First-principles data

formula  space group  measured  method  remark  result
tetragonal Sc5Pt4Zn  P4/mmm  -  PET-OMat-S (machine-learned potential)  -  C44 53.40 GPa; Poisson's ratio νH in the Hill approximation 0.346; vL (polycrystal) 4.197 km s⁻¹; vt (polycrystal) 2.037 km s⁻¹; Debye temperature ΘD from the average sound velocity 259.2 K
KRb2TiCl6  R-3  -  PET-OMat-S (machine-learned potential)  -  C44 3.03 GPa; ω_max(Γ) of the simulation cell 277.3 cm-1; mixing energy relative to K3TiCl6 and Rb3TiCl6 in the R-3 structure -8.406 meV atom⁻¹; Poisson's ratio νH in the Hill approximation 0.409; vL (polycrystal) 2.818 km s⁻¹; vt (polycrystal) 1.103 km s⁻¹
tetragonal Al4NPAs2  I-42m  -  r2SCAN  -  C44 76.65 GPa; Poisson's ratio νH in the Hill approximation 0.259; HV (empirical estimate) 8.831 GPa; vL (polycrystal) 7.246 km s⁻¹; vt (polycrystal) 4.132 km s⁻¹; Debye temperature ΘD from the average sound velocity 518.4 K
tetragonal LaNiCuAl2  P4/nmm  -  SevenNet-0 (machine-learned potential)  -  C44 26.46 GPa; Poisson's ratio νH in the Hill approximation 0.380; vL (polycrystal) 4.518 km s⁻¹; vt (polycrystal) 1.988 km s⁻¹; Debye temperature ΘD from the average sound velocity 254.0 K
tetragonal Ti3MoCo2  P4/mmm  -  EAM (force field)  -  C44 87.33 GPa; Poisson's ratio νH in the Hill approximation 0.334; vL (polycrystal) 5.616 km s⁻¹; vt (polycrystal) 2.807 km s⁻¹; Debye temperature ΘD from the average sound velocity 379.2 K
rhombohedral Hf2ZrNbN4  R-3m  -  PET-OMat-S (machine-learned potential)  -  C44 176.2 GPa; Poisson's ratio νH in the Hill approximation 0.277; vL (polycrystal) 6.335 km s⁻¹; vt (polycrystal) 3.517 km s⁻¹; Debye temperature ΘD from the average sound velocity 514.8 K
BaVNiP2  I-4m2  -  MACE-MPA-0 (machine-learned potential)  -  C44 42.33 GPa; Poisson's ratio νH in the Hill approximation 0.264; vL (polycrystal) 5.038 km s⁻¹; vt (polycrystal) 2.853 km s⁻¹; Debye temperature ΘD from the average sound velocity 350.1 K
tetragonal NbRuAl2  P4/mmm  -  PET-OMAD-S (machine-learned potential)  -  C44 108.3 GPa; Poisson's ratio νH in the Hill approximation 0.269
tetragonal GdScSb  P4/nmm  -  MACE-MPA-0 (machine-learned potential)  -  C44 21.61 GPa; Poisson's ratio νH in the Hill approximation 0.296; vL (polycrystal) 4.039 km s⁻¹; vt (polycrystal) 2.172 km s⁻¹; Debye temperature ΘD from the average sound velocity 243.5 K
rhombohedral GeHfO3  R3m  -  SevenNet-0 (machine-learned potential)  -  C44 39.09 GPa; Poisson's ratio νH in the Hill approximation 0.321; vL (polycrystal) 4.935 km s⁻¹; vt (polycrystal) 2.535 km s⁻¹; Debye temperature ΘD from the average sound velocity 348.4 K
tetragonal Ti4VGe3  I4/mcm  -  PET-OMAD-S (machine-learned potential)  -  C44 43.13 GPa; Poisson's ratio νH in the Hill approximation 0.289; vL (polycrystal) 6.035 km s⁻¹; vt (polycrystal) 3.287 km s⁻¹; Debye temperature ΘD from the average sound velocity 443.0 K
hexagonal MgAl2B6  P6/mmm  -  SevenNet-l3i5 (machine-learned potential)  -  C44 5.79 GPa; Poisson's ratio νH in the Hill approximation 0.359
tetragonal Mn8Co  I4/mmm  -  MEAM (force field)  not the ground state  C44 63.97 GPa; Poisson's ratio νH in the Hill approximation 0.366; vL (polycrystal) 5.154 km s⁻¹; vt (polycrystal) 2.367 km s⁻¹; Debye temperature ΘD from the average sound velocity 344.5 K
Hg2Zn2SeTe3  P3m1  -  PET-OMAD-S (machine-learned potential)  -  C44 14.04 GPa; Poisson's ratio νH in the Hill approximation 0.336; vL (polycrystal) 3.145 km s⁻¹; vt (polycrystal) 1.562 km s⁻¹; Debye temperature ΘD from the average sound velocity 168.3 K
tetragonal Sc2ZrZn  P4/mmm  -  SevenNet-l3i5 (machine-learned potential)  -  C44 27.99 GPa; Poisson's ratio νH in the Hill approximation 0.339; vL (polycrystal) 4.470 km s⁻¹; vt (polycrystal) 2.207 km s⁻¹; Debye temperature ΘD from the average sound velocity 264.2 K
YNi3Si2  P63/mmc  -  PET-OMat-S (machine-learned potential)  -  C44 59.66 GPa; Poisson's ratio νH in the Hill approximation 0.322
tetragonal YZrGe  P4/nmm  -  PET-MAD-S 1.6 (machine-learned potential)  -  C44 49.81 GPa; Poisson's ratio νH in the Hill approximation 0.257; vL (polycrystal) 4.758 km s⁻¹; vt (polycrystal) 2.720 km s⁻¹; Debye temperature ΘD from the average sound velocity 314.8 K
tetragonal Cd2STe  I-42d  -  Stillinger-Weber (force field)  -  C44 29.95 GPa; Poisson's ratio νH in the Hill approximation 0.270; vL (polycrystal) 3.942 km s⁻¹; vt (polycrystal) 2.213 km s⁻¹; Debye temperature ΘD from the average sound velocity 238.5 K
cubic NiGe2  Fm-3m  -  PBEsol  -  C44 36.87 GPa; Poisson's ratio νH in the Hill approximation 0.371; vL (polycrystal) 4.829 km s⁻¹; vt (polycrystal) 2.186 km s⁻¹; Debye temperature ΘD from the average sound velocity 296.4 K
rhombohedral Rh3Cu  R-3m  -  MACE-MPA-0 (machine-learned potential)  -  C44 81.42 GPa; Poisson's ratio νH in the Hill approximation 0.301; vL (polycrystal) 5.653 km s⁻¹; vt (polycrystal) 3.017 km s⁻¹; Debye temperature ΘD from the average sound velocity 418.6 K
Sr4CaCdN2Bi2  P4/mmm  -  PBEsol  -  C44 43.80 GPa; Poisson's ratio νH in the Hill approximation 0.199; vL (polycrystal) 4.136 km s⁻¹; vt (polycrystal) 2.535 km s⁻¹; Debye temperature ΘD from the average sound velocity 283.3 K
hexagonal TiV2  P63/mmc  -  MEAM (force field)  -  C44 57.56 GPa; Poisson's ratio νH in the Hill approximation 0.325; vL (polycrystal) 6.524 km s⁻¹; vt (polycrystal) 3.324 km s⁻¹; Debye temperature ΘD from the average sound velocity 450.3 K
chalcopyrite AgAlSe2  I-42d  -  HSE06  -  C44 24.96 GPa; Poisson's ratio νH in the Hill approximation 0.347; vL (polycrystal) 4.098 km s⁻¹; vt (polycrystal) 1.982 km s⁻¹; Debye temperature ΘD from the average sound velocity 227.7 K
hexagonal ZrCo6Si6  P6/mmm  -  MACE-MPA-0 (machine-learned potential)  -  C44 90.63 GPa; Poisson's ratio νH in the Hill approximation 0.277; vL (polycrystal) 7.273 km s⁻¹; vt (polycrystal) 4.038 km s⁻¹; Debye temperature ΘD from the average sound velocity 584.0 K
tetragonal MgCu2I4  I-42m  -  PBEsol+D3(BJ)  -  C44 15.91 GPa; Poisson's ratio νH in the Hill approximation 0.342; vL (polycrystal) 2.916 km s⁻¹; vt (polycrystal) 1.430 km s⁻¹; Debye temperature ΘD from the average sound velocity 154.4 K
CdSnP2 chalcopyrite  -  Debye temperature = 264 K (chalcopyrite)  PET-MAD-S 1.6 (machine-learned potential)  -  C44 36.87 GPa; Poisson's ratio νH in the Hill approximation 0.313; vL (polycrystal) 4.494 km s⁻¹; vt (polycrystal) 2.346 km s⁻¹; Debye temperature ΘD from the average sound velocity 265.3 K
rhombohedral MgPb3S2Se2  R3m  -  PET-MAD-S 1.6 (machine-learned potential)  -  C44 38.70 GPa; Poisson's ratio νH in the Hill approximation 0.293; vL (polycrystal) 3.615 km s⁻¹; vt (polycrystal) 1.955 km s⁻¹; Debye temperature ΘD from the average sound velocity 219.9 K
Au12InSi  R-3  -  PET-OMAD-S (machine-learned potential)  -  C44 23.78 GPa; ω_max(Γ) of the simulation cell 310.3 cm-1; Poisson's ratio νH in the Hill approximation 0.445; vL (polycrystal) 3.011 km s⁻¹; vt (polycrystal) 0.947 km s⁻¹; Debye temperature ΘD from the average sound velocity 124.4 K
tetragonal BaRh2GaAs  I4mm  -  SevenNet-0 (machine-learned potential)  -  C44 22.97 GPa; Poisson's ratio νH in the Hill approximation 0.344; vL (polycrystal) 3.206 km s⁻¹; vt (polycrystal) 1.563 km s⁻¹; Debye temperature ΘD from the average sound velocity 188.0 K
trigonal Ca2Ag6Zn  P-3m1  -  PET-MAD-S 1.6 (machine-learned potential)  -  C44 15.25 GPa; Poisson's ratio νH in the Hill approximation 0.392; vL (polycrystal) 3.405 km s⁻¹; vt (polycrystal) 1.437 km s⁻¹; Debye temperature ΘD from the average sound velocity 176.6 K
tetragonal TiAgZnIn  P4mm  -  PET-MAD-S 1.6 (machine-learned potential)  -  C44 50.58 GPa; Poisson's ratio νH in the Hill approximation 0.326; vL (polycrystal) 4.109 km s⁻¹; vt (polycrystal) 2.088 km s⁻¹; Debye temperature ΘD from the average sound velocity 269.0 K
rhombohedral PbSnPo2  R-3m  -  PBEsol  -  C44 44.88 GPa; Poisson's ratio νH in the Hill approximation 0.246; vL (polycrystal) 2.956 km s⁻¹; vt (polycrystal) 1.716 km s⁻¹; Debye temperature ΘD from the average sound velocity 174.5 K